DFT results

According to DFT (PBEsol), NbIrCoCu (space group F-43m) has a density of 12.67 g/cm3, a ⟨d_NN⟩ of 2.589 Å, a lattice parameter along the a axis of 5.979 Å and an average distance from the Nb site to its 8 nearest neighbors of 2.589 Å.
According to hybrid DFT (HSE06), Nb2Co2GaP (space group I-42d) has a density of 7.778 g/cm3, a ⟨d_NN⟩ of 2.373 Å, a lattice parameter along the a axis of 5.564 Å, a lattice parameter c of 11.16 Å and an average distance from the P site to its 4 nearest neighbors of 2.346 Å.
According to DFT (PBEsol), Co2FeSi (space group P42/mmc) has a density of 7.878 g/cm3, a ⟨d_NN⟩ of 2.374 Å, a lattice parameter along the a axis of 5.590 Å and a lattice parameter c of 5.445 Å.
According to DFT (r2SCAN), PtSiGe (space group I-4) has a density of 9.617 g/cm3, a ⟨d_NN⟩ of 2.506 Å, a lattice parameter along the a axis of 5.828 Å and a lattice parameter c of 12.03 Å.
According to DFT (r2SCAN), SnSeO (space group P3_1) has a density of 4.666 g/cm3, a ⟨d_NN⟩ of 2.147 Å, a lattice parameter along the a axis of 6.170 Å, a lattice parameter c of 6.919 Å and an average distance from the Sn site to its 2 nearest neighbors of 1.969 Å.
At the DFT (PBEsol) level, CaMgCo4 (space group F-43m) (+0.75% uniaxial strain along [001]) shows a density of 5.978 g/cm3, a ⟨d_NN⟩ of 2.573 Å, a minimum distance from Mg to its nearest neighbors of 2.865 Å, a d_max from Mg to its first coordination shell of 3.003 Å and a mean transverse normal strain of -0.270 %.
At the DFT (PBEsol) level, Fe5Co6Pb (space group Immm) shows a density of 9.790 g/cm3, a ⟨d_NN⟩ of 2.398 Å, a lattice parameter along the a axis of 4.012 Å, a length of lattice vector b of 5.877 Å, a lattice parameter c of 12.09 Å and an average distance from the Pb site to its 8 nearest neighbors of 2.599 Å.
According to hybrid DFT (HSE06), Ba2BiCl (space group R-3m) has a density of 5.201 g/cm3, a ⟨d_NN⟩ of 3.454 Å, a lattice parameter along the a axis of 5.022 Å, a lattice parameter c of 22.76 Å and an average distance from the Cl site to its 6 nearest neighbors of 3.487 Å.
At the DFT (PBEsol) level, Mg2Hg2Se3Te (space group R3m) shows a density of 5.844 g/cm3, a ⟨d_NN⟩ of 2.626 Å, a lattice parameter along the a axis of 4.357 Å, a lattice parameter c of 42.22 Å and an average distance from the Mg site to its 4 nearest neighbors of 2.607 Å.
At the DFT (PBEsol) level, Ti2FeF9 (space group P-3m1) shows a density of 3.040 g/cm3, a ⟨d_NN⟩ of 1.903 Å, a lattice parameter along the a axis of 5.491 Å, a lattice parameter c of 6.747 Å and an average distance from the Fe site to its 6 nearest neighbors of 2.001 Å.
At the r²SCAN+D3(BJ) level, Ti5SSe8Te (space group P3m1) shows a density of 5.178 g/cm3, a ⟨d_NN⟩ of 2.542 Å, a lattice parameter along the a axis of 3.539 Å, a lattice parameter c of 30.47 Å and an average distance from the Ti site to its 6 nearest neighbors of 2.556 Å.
At the DFT (r2SCAN) level, Zr4SiCdC2 (space group P-6m2) shows a density of 6.347 g/cm3, a ⟨d_NN⟩ of 2.482 Å, a lattice parameter along the a axis of 3.333 Å, a lattice parameter c of 14.40 Å and an average distance from the Si site to its 6 nearest neighbors of 2.854 Å.
At the DFT (r2SCAN) level, InHgGaF6 (space group P312) shows a density of 5.438 g/cm3, a ⟨d_NN⟩ of 2.044 Å, a lattice parameter along the a axis of 5.769 Å, a lattice parameter c of 5.288 Å and an average distance from the Hg site to its 6 nearest neighbors of 2.330 Å.
At the DFT (PBEsol) level, Mn7Fe (space group I4/mmm) shows a density of 8.681 g/cm3, a ⟨d_NN⟩ of 2.450 Å, a lattice parameter along the a axis of 3.498 Å, a lattice parameter c of 13.77 Å and an average distance from the Fe site to its 12 nearest neighbors of 2.459 Å.
At the DFT (PBEsol) level, Hf3VRh4 (space group I4/mmm) shows a density of 12.88 g/cm3, a ⟨d_NN⟩ of 2.764 Å, a lattice parameter along the a axis of 6.094 Å, a lattice parameter c of 6.927 Å and an average distance from the Hf site to its 12 nearest neighbors of 2.859 Å.
According to DFT (PBEsol), NaHoO2 (space group R-3m) has a density of 6.745 g/cm3, a ⟨d_NN⟩ of 2.329 Å, a lattice parameter along the a axis of 3.374 Å, a lattice parameter c of 16.47 Å and an average distance from the O site to its 6 nearest neighbors of 2.389 Å.